Task: estimate the PBEsol+DMFT at 600 K, paramagnetic result for Y2MnS4 (Cmc21) (double counting: following, kelvin: 600).
Answer: paramagnetic bandgap Eg calculated with DMFT 1.2 eV, largest long-lived local moment of the paramagnet along a single axis from dynamical mean-field theory 4.8 μ_B and largest DMFT instantaneous local moment m_inst along the spin quantisation axis 4.78 μ_B

Q: What does PBEsol+DMFT at 600 K, paramagnetic give for orthorhombic Li2MnCl4 (#65) (double counting: following, kelvin: 600)?
A: The paramagnetic bandgap Eg calculated with DMFT is 5.0 eV and the largest long-lived local moment of the paramagnet along a single axis from dynamical mean-field theory is 4.9 μ_B.

Q: What does PBEsol+DMFT at 600 K, paramagnetic give for tetragonal BaCrCl4 (#140) (double counting: following, kelvin: 600)?
A: The paramagnetic bandgap Eg calculated with DMFT is 2.4 eV, the largest long-lived local moment of the paramagnet along a single axis from dynamical mean-field theory is 4.0 μ_B and the largest DMFT instantaneous local moment m_inst along the spin quantisation axis is 4.03 μ_B.

Q: What does PBEsol+DMFT at 600 K, paramagnetic give for zincblende cobalt(II) oxide (double counting: following, kelvin: 600)?
A: The paramagnetic bandgap Eg calculated with DMFT is 2.7 eV, the largest long-lived local moment of the paramagnet along a single axis from dynamical mean-field theory is 2.8 μ_B and the largest DMFT instantaneous local moment m_inst along the spin quantisation axis is 2.87 μ_B.

Task: estimate the PBEsol+DMFT at 600 K, paramagnetic result for orthorhombic chromium(II) orthosilicate (Cr2SiO4) (#70) (double counting: following, kelvin: 600).
Answer: paramagnetic bandgap Eg calculated with DMFT 2.3 eV, largest long-lived local moment of the paramagnet along a single axis from dynamical mean-field theory 3.9 μ_B and largest DMFT instantaneous local moment m_inst along the spin quantisation axis 3.93 μ_B

Q: What does PBEsol+DMFT at 600 K, paramagnetic give for jimboite (manganese orthoborate) (double counting: following, kelvin: 600)?
A: The paramagnetic bandgap Eg calculated with DMFT is 4.7 eV, the largest long-lived local moment of the paramagnet along a single axis from dynamical mean-field theory is 4.9 μ_B and the largest DMFT instantaneous local moment m_inst along the spin quantisation axis is 4.88 μ_B.

Q: What does PBEsol+DMFT at 600 K, paramagnetic give for Li2FeSe2 (Ibam) (double counting: following, kelvin: 600)?
A: The paramagnetic bandgap Eg calculated with DMFT is 1.2 eV, the largest long-lived local moment of the paramagnet along a single axis from dynamical mean-field theory is 3.7 μ_B and the largest DMFT instantaneous local moment m_inst along the spin quantisation axis is 3.77 μ_B.

Q: What does PBEsol+DMFT at 600 K, paramagnetic give for rhombohedral SrCoGe2O6 (#146) (double counting: following, kelvin: 600)?
A: The paramagnetic bandgap Eg calculated with DMFT is 4.1 eV, the largest long-lived local moment of the paramagnet along a single axis from dynamical mean-field theory is 2.9 μ_B and the largest DMFT instantaneous local moment m_inst along the spin quantisation axis is 2.90 μ_B.